DFT results

crystal & symmetry & functional & result \\
\hline
Zr4C2Te & R-3m & r2SCAN & mean Bader charge (Zr) 1.40 e; mean Bader charge (C) -2.24 e; mean Bader charge (Te) -1.10 e \\
monoclinic Cu$_2$Na$_3$SbO$_6$ & C2/m, monoclinic & r2SCAN+U & mean Bader charge (Na) 0.87 e; mean Bader charge (Cu) 1.16 e; mean Bader charge (Sb) 2.97 e; mean Bader charge (O) -1.32 e \\
tetragonal AuNiLaSi$_2$ & I$\bar{4}$m2, tetragonal & r2SCAN & mean Bader charge (La) 1.56 e; mean Bader charge (Ni) -0.26 e; mean Bader charge (Au) -1.17 e; mean Bader charge (Si) -0.06 e \\
trigonal Al$_4$HfC$_4$ & P$\bar{3}$m1, trigonal & r2SCAN & mean Bader charge (Hf) 2.10 e; mean Bader charge (Al) 2.37 e; mean Bader charge (C) -2.90 e \\